Computed values

Formula & Symmetry & Theory & Remark & E_f [eV/atom] & measured \\
\hline
Cu2O & Pn-3m & PBEsol & - & -0.38 & formation enthalpy -168.6 kJ/mol (cubic) \\
LiCuIn2F8 & C2/m & rev-vdW-DF2 & - & -2.29 & - \\
monoclinic Ga3Al3As3Bi2Sb & Cm, #8 & PBE & - & -0.19 & - \\
rhombohedral Ge2SiC & R3m, #160 & rSCAN & doubtful: it includes the strain energy of another functional's geometry & 0.54 & - \\